| crystal | space group | case | functional | remark | result |
|---|---|---|---|---|---|
| P42/nmc tetragonal ZrO₂ containing 6.25% germanium on the metal sites | - | epitaxially strained to the (001) plane of the polar phase at +1% biaxial strain, in its own lowest-energy orientation, single Zr₃₀Ge₂O₆₄ SQS | r2SCAN+rVV10 | the tetragonal cell is distorted, and is tetragonal only on average | density 5.904 g/cm3; ω_eff of the polar phonons 248 cm^-1 |
| monoclinic P21/c HfO₂ co-doped with Ga (12.5%) and Nb (12.5%) on the cation sublattice | - | stress-free, Hf₂₄Ga₄Nb₄O₆₄ SQS supercell, one configuration | r2SCAN+rVV10 | - | density 9.203 g/cm3; ω_eff of the polar phonons 331 cm^-1 |
| Mo₃Si | Pm-3n, No. 223 | vacancies created by randomly removing Mo atoms, concentration 4% on the molybdenum sublattice, 3.1 per 100 sites overall | PBEsol | - | density 8.97 g/cm3; (V − V_perfect)/V_perfect at equal number of lattice sites (uncertainty ≥ 0.5 pp) -1.3 % |
| Pca2₁ ZrO₂ with 12.5% Ti on the cation sites | - | (111)-oriented film at 0% biaxial strain, single Zr₂₈Ti₄O₆₄ special quasirandom structure | r2SCAN+rVV10 | - | density 5.870 g/cm3; ω_eff of the polar phonons 280 cm^-1 |
| solid Co(iPr-amd)2 | - | molecular solid, space group C2/c, 2 f.u. per primitive cell, ordered approximation to the disordered crystal | rev-vdW-DF2 | - | density 1.200 g/cm3; unique-axis length 9.501 Å; lowest zone-center optical phonon frequency 32 cm^-1 |
| Zn/Si co-substituted wurtzite Al₀.₇₅Sc₀.₂₅N with cation-site fractions of 8.33% Zn and 8.33% Si | - | stress-free, Al₂₈Sc₁₂Si₄Zn₄N₄₈ SQS supercell, one configuration | r2SCAN+rVV10 | - | density 3.610 g/cm3; ω_eff,⊥ of the polar phonons (⊥ c) 606 cm^-1; effective polar phonon frequency for E ∥ c 500 cm^-1 |
| tetragonal (P42/nmc) ZrO2 with V on 12.5% of the cation sites and N on 6.25% of the anion sites | - | stress-free, one quasi-random Zr28V4O60N4 cell | r2SCAN+rVV10 | the tetragonal cell is distorted, and is tetragonal only on average | density 5.827 g/cm3; ω_eff of the polar phonons 257 cm^-1 |
| solid Ni(C8H16N3S2)2 (C8H16N3S2 has SMILES CCN(CC)C([S-])=NC(=S)N(C)C) | - | molecular crystal, SG P21/c, 2 f.u./primitive cell | rev-vdW-DF2 | - | density 1.509 g/cm3; unique-axis length 17.159 Å |
| solid Cu(C10H19N2)2 (C10H19N2 has SMILES C[N-]C(C)=CC(C)=NCC(C)C) | - | molecular crystal, SG C2/c, 2 f.u./primitive cell | rev-vdW-DF2 | - | density 1.239 g/cm3; unique-axis length 8.249 Å |
| HfO₂:(Ba,Nb) in the polar Pca2₁ phase, on 3.12% and 6.25% of cation sites respectively | - | stress-free, Hf₂₉Nb₂BaO₆₄ SQS supercell, one configuration | r2SCAN+rVV10 | - | density 10.109 g/cm3; ω_eff of the polar phonons 296 cm^-1 |
| RuSi | Pm-3m, No. 221 | Si randomly substituted for Ru, concentration 6% on the ruthenium sublattice, 2.8 per 100 sites overall | PBEsol | - | density 8.33 g/cm3; (V − V_perfect)/V_perfect at equal number of lattice sites (uncertainty ≥ 0.5 pp) 0.8 % |
| TaN | Fm-3m | randomly placed Si atoms on Ta sites, 12.0 per 100 lattice sites, or 24% of the Ta sites | PBEsol | the perfect host distorts too; many defects may have changed form on relaxing | density 12.9 g/cm3; (V − V_perfect)/V_perfect at equal number of lattice sites (uncertainty ≥ 0.5 pp) -3.2 % |
| P42/nmc tetragonal ZrO₂, Mg on 6.25% of cation sites, compensating O vacancies on 3.12% of O sites | - | epitaxially strained to the (001) plane of the polar phase at -2% biaxial strain, in its own lowest-energy orientation, single Zr₃₀Mg₂O₆₂ SQS | r2SCAN+rVV10 | - | density 5.936 g/cm3; ω_eff of the polar phonons 228 cm^-1 |
| polar orthorhombic (Pca21) HfO2 with Sr on 3.12% of the cation sites and compensating vacancies on 1.56% of the O sites | - | (001) film at -2% biaxial strain, one quasi-random Hf31SrO63 cell | r2SCAN+rVV10 | - | density 10.596 g/cm3; ω_eff of the polar phonons 324 cm^-1 |
| polar orthorhombic (Pca21) ZrO2 with Y on 6.25% of the cation sites and compensating vacancies on 1.56% of the O sites | - | (111) film at 0% biaxial strain, one quasi-random Zr30Y2O63 cell | r2SCAN+rVV10 | - | density 5.939 g/cm3; ω_eff of the polar phonons 298 cm^-1 |
| CuAl | C2/m | randomly placed Al atoms on Cu sites, 6.0 per 100 lattice sites, or 12% of the Cu sites | PBEsol | - | density 5.09 g/cm3; (V − V_perfect)/V_perfect at equal number of lattice sites (uncertainty ≥ 0.5 pp) 3.1 % |
| polar orthorhombic (Pca21) Hf0.5Zr0.5O2 with Ge on 6.25% of the cation sites | - | (111) film at +1% biaxial strain, one quasi-random Hf15Zr15Ge2O64 cell | r2SCAN+rVV10 | - | density 8.016 g/cm3; ω_eff of the polar phonons 287 cm^-1 |
| P42/nmc tetragonal ZrO₂ containing 6.25% tellurium on the metal sites | - | stress-free, Zr₃₀Te₂O₆₄ SQS supercell, one configuration | r2SCAN+rVV10 | - | density 6.115 g/cm3; ω_eff of the polar phonons 195 cm^-1 |
| solid Cr(hfac)3 | - | molecular crystal, SG P21/c, 4 f.u./primitive cell | rev-vdW-DF2 | - | density 2.074 g/cm3; unique-axis length 12.930 Å |
| wurtzite AlN with Be on 12.5% of the cation sites and Zr on 12.5% of the cation sites | - | stress-free, one quasi-random Al36Be6Zr6N48 cell | r2SCAN+rVV10 | - | density 3.654 g/cm3; ω_eff,⊥ of the polar phonons (⊥ c) 602 cm^-1; effective polar phonon frequency for E ∥ c 375 cm^-1 |
| solid Mo(C5H5)(CF3)(CO)3 (CF3 has SMILES F[C-](F)F) | - | molecular crystal, space group P1, 1 formula unit per primitive cell | rev-vdW-DF2 | - | density 2.072 g/cm3; lowest zone-center optical phonon frequency 37 cm^-1 |
| AuAl2 | Fm-3m | randomly placed Al vacancies, 5.8 per 100 lattice sites, or 9% of the Al sites | PBEsol | - | density 7.67 g/cm3; (V − V_perfect)/V_perfect at equal number of lattice sites (uncertainty ≥ 0.5 pp) -1.2 % |
| antimony-doped ZrO₂ in the polar Pca2_1 phase, Sb on 18.8% of cation sites with compensating V_O on 4.69% of O sites | - | stress-free, Zr₂₆Sb₆O₆₁ SQS supercell, one configuration | r2SCAN+rVV10 | - | density 6.042 g/cm3; ω_eff of the polar phonons 289 cm^-1 |
| solid W(iPr-amd)(C5Me5)(CO)2 | - | molecular crystal, space group P212121, 4 formula units per primitive cell | rev-vdW-DF2 | - | density 1.736 g/cm3; smallest lattice constant 9.092 Å; lattice constant along the cell axis of intermediate length 13.948 Å; longest unit-cell edge 15.579 Å |